First-principles data

At the r²SCAN+rVV10 level, NdTiTe3 (space group Pnma) (remark: 4f moments left out; the magnetic order is undecided) shows a maximum magnetic moment on an individual atom of 0.89 μB, a magnitude of the spin polarisation P at the Fermi energy of 100 % and an energetic preference for ferromagnetism over the lowest-lying alternative ordering of 2 meV per magnetic atom.